| crystal | system | method | remark | result |
|---|---|---|---|---|
| aqueous reaction HF + H14N6Si4 (SMILES N[Si]1(N)N[SiH2]N[SiH2]N[SiH2]N1) → SiF(NH2)2(NHSiH2NHSiH2NHSiH2NH2) | pure water as a continuum only, non-dissociated solutes at 1 mol/L | PBE0-D3(BJ)/SMD//B3LYP-D4 | checked against only a few measurements; the continuum hydrates HF too weakly | Gibbs energy of reaction at 25 °C -57.0 kJ/mol |
| the aqueous reaction Si(OH)(NH2)2(NHSiH3) + H3PO4 → SiH3(NH2) + Si(OH)(NH2)2(OP(O)(OH)2) | undissociated molecules at 1 mol/L in pure water, no explicit solvent | ωB97M-V/SMD//B3LYP-D4 | checked against only a few measurements | Gibbs energy of reaction at 25 °C -62.8 kJ/mol; electronic energy of reaction -71.7 kJ/mol |
| aqueous reaction H3PO4 + [SiF3(OB(OH)3)]⁻ → SiF3(OP(O)(OH)2) + [B(OH)4]⁻ | pure water as a continuum only, non-dissociated solutes at 1 mol/L | ωB97M-V/SMD//B3LYP-D4 | checked against only a few measurements | Gibbs energy of reaction at 25 °C 52.0 kJ/mol; electronic energy of reaction 53.9 kJ/mol |
| formation of InCl(OH)2(H2O) and Zn(OH)2(H2O)2 from HCl and Zn(OH)(OIn(OH)2(H2O))(H2O)2 in aqueous solution | pure water as a continuum only, non-dissociated solutes at 1 mol/L | LC-ωPBE-D3(BJ)/SMD//B3LYP-D4 | checked against only a few measurements | Gibbs energy of reaction at 25 °C -26.0 kJ/mol |
| aqueous reaction H2O + Si(OH)2(NHSiH3)(OP(O)(OH)2) → SiH3(NH2) + Si(OH)3(OP(O)(OH)2) | pure water as a continuum only, non-dissociated solutes at 1 mol/L | LC-ωPBE-D3(BJ)/SMD//B3LYP-D4 | checked against only a few measurements | Gibbs energy of reaction at 25 °C -29.1 kJ/mol |
| the aqueous reaction H2O2 + H14Si9 (SMILES [SiH2]1[SiH]2[SiH2][SiH]3[SiH2][SiH]1[SiH2][SiH]3[SiH2]2) → H2O + H14OSi9 (SMILES O1[SiH2][SiH]2[SiH2][SiH]3[SiH2][SiH]1[SiH]([SiH2]2)[SiH2]3) | undissociated molecules at 1 mol/L in pure water, no explicit solvent | r²SCAN-D4/SMD//B3LYP-D4 | checked against only a few measurements | Gibbs energy of reaction at 25 °C -461.6 kJ/mol |
| HF + GeH(GeH3)2(SiH3) reaction yielding GeHF(GeH3)2 + SiH4 in water | pure water as a continuum only, non-dissociated solutes at 1 mol/L | r²SCAN-D4/SMD//B3LYP-D4 | checked against only a few measurements; the continuum hydrates HF too weakly | Gibbs energy of reaction at 25 °C -28.6 kJ/mol |
| the aqueous reaction H2O2 + In(OH)2(PH2)(H2O) → H2O + In(OH)2(OPH2)(H2O) | undissociated molecules at 1 mol/L in pure water, no explicit solvent | ωB97M-V/C-PCM//B3LYP-D4 | checked against only a few measurements | Gibbs energy of reaction at 25 °C -290.0 kJ/mol |